Computed values

We ran GGA-PBEsol on tetragonal Zn4O3S (I-42m) and found that its cell volume per atom is 13 Å³/atom.